- m-HfO$_2$, Sn–N complex ($\mathrm{Sn_{Hf}}$–$\mathrm{N_{i}}$), charge +3, C1 symmetry: HSE06 at r2SCAN's lattice (remark: the structure may be metastable in r2SCAN) average distance between the defect N and its 3 neighbouring O atoms in a supercell of 96 lattice sites sampled at a single k-point 1.390 Å